DFT results

| formula | system | functional | remark | infrared intensity (per cell, field normal to the surface) [km/mol] |
|---|---|---|---|---|
| otherwise H-covered Si(110) | band of the Si-H stretch of SiH bonded to three Si (3 modes per cell) at the reacting site before the step SiHCl3(g) → SiHCl2* + Cl* (at two bonded surface atoms (bare Si and bare Si)), 1.3 nm² cell | r2SCAN+rVV10 | not checked against measurements; this method's intensities are noisy on Si and Ge, and weak ones by twofold or more | 26 |
| amorphous SiO2 with 4.1 OH per nm² | band of the Si-O stretch of OH bonded to Si (mixed with the motion of the slab's own bonds; 2 modes per cell) at the reacting site after the step O-H* + O-SiMe2(NMe2)* → (O)2SiMe2* + HNMe2 (earlier: SiMe2(NMe2)2 binds at O-H and loses NMe2 as HNMe2), 1.5 nm² cell | rev-vdW-DF2 | not checked against measurements; one small patch, and a learned potential made the glass; the product may have lower forms | 58 |